First-principles data

Experiment gives Fe (Im-3m) a mean surface energy of 1.95 J/m² (in ultra high vacuum or helium). Calculations on the (0001) hcp Fe surface (P6_3/mmc) (3.8 Å slab) with DFT-LDA (remark: doubtful) yield a surface energy per unit area of 3.5 J/m².